Calculated properties

Within rev-vdW-DF2//r2SCAN+rVV10, clean monoclinic WO3(001) substrate after SiH2Cl2 adsorption (non-dissociative adsorption, θ = 0.92 nm⁻²) (remark: not checked against measurements; at best metastable, as a reacted form is lower in r2SCAN+rVV10) is found to have an adsorption energy (negative if bound) of -0.49 eV.
Within r2SCAN+rVV10//rev-vdW-DF2, the reaction Hf(HN(CH3)2)(N(CH3)2)2Cp(NH)* → Hf(N(CH3)2)2Cp(NH)* + HN(CH3)2* on Hf/N-terminated HfN(100) (remark: this method puts whole depositions too far uphill) is found to have a reaction energy (each species adsorbed separately) of -0.81 eV.
Si2H6* ⟶ SiH3SiH2* + H* on a 5.1 nm⁻² F-precovered, Si-terminated IrSi(011) surface (b < a < c) (surface cell area 1.57 nm²) was studied in r2SCAN+rVV10//rev-vdW-DF2 (remark: the same calculation in rev-vdW-DF2 missed its lab check on clean surfaces' barriers; the clean surface's value is doubtful), where its energy of the transition state less that on the clean surface, both relative to the gas equals -0.41 eV.
Within DFT (PBEsol), the band of the bend of CH bonded to two C and Rh (mixed with the C-C stretch of CH bonded to two C and Rh; the highest in wavenumber of 6 such; 2 modes per cell) at the reacting site after the step RuCp2 → Ru(C5H5)* + C5H5* on clean Rh(111) surface (cell area 1.0 nm²) (remark: such values missed their lab check in r2SCAN+rVV10; the product may have lower forms) is found to have a harmonic wavenumber (intensity-weighted mean) of 1329 cm-1.
gaseous YCl2(NMe2)⁻ (doublet, anion of: dichloro(dimethylamido)yttrium) was studied in ωB97X-D3(BJ), where its zero-point energy equals 2.247 eV.
The band of the Si-O stretch of OH bonded to Si (mixed with the motion of the slab's own bonds; the lower in wavenumber of 2 such; one mode per cell) at the reacting site before the step O-H* + O-HfI3* → (O)2HfI2* + HI (earlier: HfI4 binds at O-H and loses I as HI) on a-SiO2 (4.1 OH/nm²) (cell area 1.5 nm²) was studied in rev-vdW-DF2 (remark: one small patch, and a learned potential made the glass), where its mean length of the stretching bonds equals 1.629 Å.
the gas-phase protolysis W((CH3)3CN)2(N(CH3)2)2 + HCOOH → W((CH3)3CN)2(N(CH3)2)(HCOO) + HN(CH3)2 was studied in r2SCAN-D4//ωB97X-D3(BJ) (remark: the same calculation in ωB97M-V missed its lab check on activation energies; the saddle lies below the separated products; a lower saddle may exist), where its activation enthalpy at 298 K (from separated reactants, singlet path) equals -44.9 kJ/mol.
interstitial H near the HfO2/GaN(0001) interface (5.1 Å from interface 2 toward the GaN bulk, N-polar GaN(000-1) in contact with HfO2, +1 charge state bonded to 1 N, -1 charge state bonded to 3 Ga) was studied in TASK (remark: one site in one model; one charge is only metastable; the same calculation in HSE06 missed its lab check), where its transition level above valence band of GaN (+1/0) equals 3.87 eV.
Within HSE06 hybrid DFT, Mg-site vanadium in magnesium oxide (charge +2, spin 1/2, about D4h symmetry, nucleus: O with 1 V at 1.99 Å and 5 Mg at 2.13 to 2.27 Å, 1.99 Å from the atom with the most spin, mean of 4 alike) is found to have a principal ¹⁷O hyperfine value (smallest in size) of 5.15 MHz, a principal ¹⁷O hyperfine value (middle in size) of 5.78 MHz, a principal ¹⁷O hyperfine value (largest in size) of -10.2 MHz and a core-polarization part of the isotropic ¹⁷O hyperfine coupling of 1.89 MHz.
Within HISS, an O vacancy near the interface of SiO2-on-Si(001) (structure model 3) (0.9 Å into the Si from interface 1, total charge 0, reaction: among the atoms of Si-Si + NH3, a step that breaks N-H and forms Si-H) (remark: one path at one site in one model; not checked against measurements) is found to have an energy of the initial state relative to the neutral site alone and NH3 in the gas of -0.17 eV and an energy of the final state relative to the neutral site alone and NH3 in the gas of -0.70 eV.
SiMe3(NMe2) adsorbed on bare diamond(100), with symmetric dimers (2×1) (non-dissociative adsorption, θ = 0.99 nm⁻²) was studied in HSE06-D3//r2SCAN+rVV10 (remark: the same calculation in r2SCAN+rVV10 missed its lab check; at best metastable, as a reacted form is lower in r2SCAN+rVV10), where its adsorption energy (negative if bound) equals -0.56 eV.
the gas-phase reaction MoCl4(NCMe)2 → MoCl4(NCMe) + MeCN (NCMe: acetonitrile) was studied in ωB97M-V//PBE0-D3(BJ) (remark: this method missed its lab check), where its Gibbs energy of reaction at 298 K and 1 bar equals 0.0 kJ/mol, its Gibbs energy of reaction at 500 K and 1 bar equals -33 kJ/mol and its Gibbs energy of reaction at 700 K and 1 bar equals -66 kJ/mol.
The reaction S-H* + TiCl4 → S-TiCl3* + HCl (first ligand exchange) on mixed SH- and H-terminated Ge(100)-(2×1), one of each on every dimer, SH all on one side of the dimer row (1.28 nm² surface cell) was studied in transition-state theory on HSE06-D3(BJ)//r2SCAN+rVV10 (remark: r2SCAN+rVV10 missed its lab check on barriers), where its log10 of the rate of crossing the barrier in s⁻¹ (from the gas at 1 Torr, per free site, 100 °C) equals -1.3, its log10 of the rate of crossing the barrier in s⁻¹ (from the gas at 1 Torr, per free site, 200 °C) equals -0.9, its log10 of the rate of crossing the barrier in s⁻¹ (from the gas at 1 Torr, per free site, 300 °C) equals -0.6, its log10 of the rate of crossing the barrier in s⁻¹ (from the gas at 1 Torr, per free site, 400 °C) equals -0.4, its log10 of the rate constant of crossing the barrier in s⁻¹ (from the adsorbed state, 100 °C) equals 2.9 and its log10 of the rate constant of crossing the barrier in s⁻¹ (from the adsorbed state, 200 °C) equals 5.0.
Within r2SCAN meta-GGA, the Zr_Al–Hf_Al complex in aluminum nitride (lowest-energy configuration for each charge state) (remark: not checked against measurements) is found to have a relaxation volume (charge 0) of 17.8 Å³, a slope of the formation energy with tensile biaxial strain in the (001) plane (charge 0) of -516 meV/% and a slope of the formation energy with tensile strain under uniaxial stress along [100] (charge 0) of -184 meV/%.
Within DFT (PBEsol), polar orthorhombic (Pca21) ZrO2 with Al on 12.5% of the cation sites and compensating vacancies on 3.12% of the O sites (polar-phase (111) in-plane lattice, ε∥ = 0%, this phase in its lowest-energy epitaxial orientation, single quasirandom Zr28Al4O62 supercell) (remark: not checked against measurements; the polar phase is strongly distorted; the best-oriented polar phase is strongly distorted) is found to have an energy relative to the polar Pca21 film of 0.0 meV per formula unit.
Within HSE06 hybrid DFT, a Zr_Y center in C-type yttria (6-coordinate Y site, mean Y–O bond length 2.28 Å, spin-only moments 1 μB (charge 0) and 0 μB (charge -1), charge -1 in a higher-lying local minimum) (remark: a lower electronic state was found; such barriers missed their lab check, and real ones can be far lower) is found to have a classical capture barrier from the configuration-coordinate curves (electron capture at charge 0) of 0.15 eV and a Marcus capture barrier (electron capture at charge 0) of 0.14 eV.
Within PBEsol on HSE06 geometries, Cr on Ti's site in tetragonal SrTiO3 (space group I4/mcm) (charge -1, spin 3/2, about C1 symmetry, nucleus: Ti with 6 O at 1.86 to 2.05 Å, 3.84 Å from the atom with the most spin, mean of 3 alike) (remark: not checked against measurements; some of the distortion may be the host's own; its structure isn't quite that of the measured centre) is found to have a quadrupole coupling eQVzz/h of ⁴⁷Ti of 3.53 MHz.
Within HSE06 on r2SCAN geometries, an O atom (bonded to 1 In and 2 Ga; 2.83 Å from the defect) at an O vacancy (charge +2; the missing O was bonded to 2 In and 1 Ga; nearest metals Ga at 1.8 Å, In at 2.0 Å, In at 2.5 Å, In at 3.4 Å and Zn at 3.5 Å) in amorphous oxide with a metal composition of In:Ga:Zn = 3:1:1 (remark: such values missed their lab check; a learned potential made the glass; includes a lasting rearrangement of the glass; the sign means little, as η is near 1) is found to have a quadrupole coupling C_Q of ¹⁷O of -2.85 MHz.
thermal ALD of MoSi2 on Si-terminated hexagonal MoSi2(10-11) from Mo(N(CH3)2)4, then SiH3N(CH3)2 (doses: 10 Pa for 2 s then 100 Pa for 10 s, with 5 s purges) was studied in a mean-field microkinetic model on optB88-vdW//rev-vdW-DF2 (worse than guessing on published processes) (remark: this model missed its lab check; growth from the precursor alone may be false; the model has no sink for the precursor's carbon, so any that stays limits growth; saturation is unsure, as dense layers rebuild the surface; unlimited, CVD-like growth from an endless supply of gas, off the film's composition, with solid C favoured; the precursor alone deposits more if its residues can form a compound; the cycles swing, perhaps falsely, and their mean is taken), where its net Mo growth per cycle (300 °C) equals 20 atoms/nm² and its net Si growth per cycle (300 °C) equals 6.3 atoms/nm².
A suspended (10-11)-oriented film, 0.67 nm in thickness, of titanium (space group P6_3/mmc) (6 atomic planes, both surfaces ending in Ti 0.37 Å above the adjacent plane as cut) was studied in r2SCAN meta-GGA (remark: magnetic here, unlike the bulk, perhaps spuriously), where its relaxed interlayer spacing (layers 1 and 2 from the top) equals 0.372 Å, its relaxed interlayer spacing (layers 2 and 3 from the top) equals 1.772 Å and its relaxed interlayer spacing (layers 3 and 4 from the top) equals 0.311 Å.
The reaction Al(CF3COO)* + F* + CF3COOH(g) → Al(CF3COO)2* + HF(g) at a top Al atom (originally bonded to 6 F) on six-coordinate site of α-AlF3(01-12) (1.92 nm² surface cell) was studied in rev-vdW-DF2//r2SCAN+rVV10 (remark: not checked against measurements; a state may be metastable), where its reaction energy of the ligand's uptake equals 0.10 eV.
The reaction 2 N(surface) + 3 H2O(g) → 3 O(surface) + 2 NH3(g) on rearranged clean β-Si3N4(0001) after replacing 2 N with 3 O at a density of 2.7 per nm² (1.50 nm² surface cell) was studied in rev-vdW-DF2//r2SCAN+rVV10 (remark: not checked against measurements; a rebuilt layer, which a real surface needn't reach; its edge-sharing tetrahedra may be unusually reactive), where its mean reaction energy (from 2.0 per nm² up to this coverage) equals -5.34 eV.
Within DD-PBE0 on r2SCAN geometries, interstitially incorporated Mo in amorphous Al3O3N (charge state +3, EF at midgap, averaged over the lowest-energy site of each cell) (remark: not checked against measurements; a learned potential made the glass; the glass settled further in some cells) is found to have a solution energy (against a free Mo atom) of -2.09 eV.
Within PBEsol ΔSCF on r2SCAN+rVV10 geometries, a C atom (bonded to H, 2 C and Ru; C-C 1.42 to 1.52 Å, C-Ru 2.23 Å; one of 2 alike) of intact adsorbed RuCp2 on bare GaN(10-10) surface (adsorbate coverage of 1.01 per nm²) (remark: its lab check passed, but had no case like this; partly dissociated, with a bond stretched by over 18%) is found to have a core-level C 1s binding energy (from the vacuum level of the adsorbate-free surface, calibrated to one measured line) of 289.02 eV.
The reaction SnH3* + H* → SnH2* + H2(g) (elimination from an adsorbed fragment; the group's H leaves with the other site's H) at two bonded surface atoms (Si-SnH3 and Si-H) on otherwise H-covered Si(110) (1.25 nm² cell) was studied in transition-state theory on HSE06-D3(BJ)//r2SCAN+rVV10 with a CCSD(T) cluster correction (remark: not checked against measurements), where its log10 of the rate constant of crossing the barrier in s⁻¹ (400 °C) equals -3.1, its log10 of the rate constant of crossing the barrier in s⁻¹ (600 °C) equals 0.7, its log10 of the rate constant of crossing the barrier in s⁻¹ (800 °C) equals 3.0 and its log10 of the rate constant of crossing the barrier in s⁻¹ (1000 °C) equals 4.7.
Vacancy-mediated Li diffusion in hafnium (space group P6_3/mmc) (Hf-site substitutional–vacancy pair, vacancy also on the Hf site) was studied in optB86b-vdW on r2SCAN geometries (remark: not checked against measurements), where its migration barrier (within the (001) plane) equals 0.84 eV, its upper bound on the migration barrier (in all three dimensions) equals 0.94 eV, its top of the highest hop in which the guest moves (above the lowest guest-vacancy pair) equals 0.61 eV and its solute-vacancy binding energy (positive if they attract) equals 0.01 eV.
Within PBEsol ΔSCF on r2SCAN+rVV10 geometries, a surface Hf atom (bonded to 6 O, and to P of the adsorbate; 1.1 Å below the adsorbate-free surface's top heavy atom) beside intact adsorbed PH3 on hydroxylated m-HfO2(001) at a bridging OH coverage of 7.6 nm⁻² (adsorbate coverage of 0.95 per nm²) (remark: its lab check passed, but had no case like this; less sure for a transition metal in a compound) is found to have a core-level Hf 4f7/2 binding-energy shift (relative to the substrate's own line) of -0.02 eV.
One impact of a neutral 25 eV Ar atom on rearranged form of amorphous Al2O3 with F (incident along the normal, aimed at a point 0.1 Å from the highest atom, which is F, on a line that passes 0.07 Å from F 1.3 Å above the top and 0.98 Å from Al at the top, slab at 0 K) was studied in PBEsol on r2SCAN geometries (remark: not checked against measurements; one trajectory, not a mean; a learned potential made the glass), where its lasting energy change (of the relaxed slab and whatever left it, at rest, over the untouched slab and the free projectile) equals 1.41 eV.
Within r2SCAN meta-GGA, an O atom (bonded to 4 In; 2.91 Å from the defect) at an O vacancy with one H 2.6 Å away (charge -1; as H on metal; the missing O was bonded to 2 In and 1 Ga; the metals nearest to the vacant site are Ga at 1.6 Å, In at 1.9 Å, In at 2.0 Å, Ga at 3.6 Å and In at 3.7 Å) in amorphous indium-gallium oxide (1:1 In:Ga) (remark: not checked against measurements; a learned potential made the glass; metals trap two of the electrons, and in HSE06 such forms are almost never as stable as charge +1; without the cell's charged background, about 0.2 eV higher per unit of positive charge; with the core hole its sign may differ) is found to have an initial-state O 1s binding-energy shift (relative to its element's mean in the defect-free film) of -0.46 eV and an initial-state O 1s binding-energy shift (relative to the same atom without the defect) of -0.07 eV.
an interstitial C defect in the near-interface region of a SiO2/4H-SiC(1-100) stack (interface 2, 5.1 Å inside the a-SiO2, the +2 charge state binding to 1 O and 1 Si, the -2 state to 1 O and 2 Si) was studied in HSE06 hybrid DFT (remark: one site in one model; includes a wider rearrangement of the stack; the defect moves or rebonds away from this site; not converged with the cell's size; this method missed its lab check; includes rebonding), where its mass-weighted displacement ΔQ between the charge states (+2/0) equals 28.2 amu^½ Å.
monoclinic P21/c ZrO2 co-doped with Ba (6.25%) and Mo (6.25%) on the cation sublattice (zero external stress, random alloy modelled by one Zr28Ba2Mo2O64 SQS) was studied in r2SCAN+rVV10 (remark: the monoclinic phase is strongly distorted), where its mean bond length of Zr equals 2.130 Å and its mean bond length of Mo equals 1.882 Å.
Within DD-PBE0 on HSE06 geometries, the V_O–Ca_Zr complex in monoclinic zirconium dioxide (charge -1, spin 1/2, on the O site with 3 Zr at a mean 2.09 Å, about C1 symmetry, nucleus: Zr with 7 O at 2.06 to 2.27 Å, 3.4 Å from the atom with the most spin) (remark: hardly checked against measurements for such a metal; the orbital term is left out, and may be large; the isotropic part lacks core polarization) is found to have an axial ⁹¹Zr hyperfine coupling b (A∥ = a + 2b) of 0.45 MHz.